- Γ phase (Fe4Zn9), (111)-oriented surface: r2SCAN meta-GGA surface formation energy 1.55 J m⁻²
- MgFeGe(001) surface in P4/nmm, tetragonal: r2SCAN meta-GGA surface formation energy 0.88 J m⁻²
- Ba2La2O5(10-1) surface in P21/c, monoclinic: r2SCAN meta-GGA surface formation energy 0.90 J m⁻²
- LiTlCdSe3(010) surface in Cm, monoclinic: r2SCAN+rVV10 surface formation energy 0.45 J m⁻²
- Zr3P in P42/n, (120) surface: r2SCAN meta-GGA surface formation energy 1.87 J m⁻²
- ScTiGe4 in Amm2, (111) surface: r2SCAN meta-GGA surface formation energy 1.19 J m⁻²
- CdSiBi2(116) surface in I-42d, tetragonal: r2SCAN+rVV10 surface formation energy 0.49 J m⁻²
- PdIn3Sn4 in I4/mmm, (114) surface: r2SCAN+rVV10 (remark: perhaps lowered by a distortion) surface formation energy 0.21 J m⁻²
- LiWP2O7(010) surface in C2, monoclinic: r2SCAN+U (remark: may be polar) surface formation energy 1.13 J m⁻²
- Al8SbP7(210) surface in F-43m, cubic: r2SCAN meta-GGA (remark: may be polar) surface formation energy 1.28 J m⁻²
- TiVTc2(331) surface in Fm-3m, cubic: r2SCAN meta-GGA surface formation energy 3.13 J m⁻²
- Ga2Se5(110) surface in I4/m, tetragonal: r2SCAN meta-GGA surface formation energy 0.17 J m⁻²